Computed values

Ti(0001) with one Ti atom 4.5 Å below the surface replaced by Rh by rev-vdW-DF2 (remark: magnetic, but relaxed without spin) => vertical position of Rh above the clean surface's outermost atoms -4.55 Å, Δr(Rh) relative to the lattice site 0.03 Å, shortest Rh–Ti distance 2.72 Å, partial charge on Rh from Bader analysis -2.10 e, largest host-lattice atomic displacement u_max 0.29 Å